First-principles data

- zircon-type HfSiO<sub>4</sub>, Ti-H pair (Ti<sub>Hf</sub>–H<sub>i</sub>), charge state 0, total spin 1/2, approximate point group C1: r²SCAN on HSE06 geometries net spin magnetization summed over all H sites 0.01 electrons, net spin magnetization summed over all Hf sites 0.00 electrons, net spin magnetization summed over all O sites 0.06 electrons, net spin magnetization summed over all Si sites 0.01 electrons, net spin magnetization summed over all Ti sites 0.92 electrons